DFT results

DD-r2SCANH with spin-orbit coupling predicts that pentafluorophenylsilver (Cmcm) has a theoretical energy gap of 5.50 eV. HSE06 gives yttrium indium telluride (Y3InTe6) (Pnnm) a theoretical energy gap of 0.80 eV.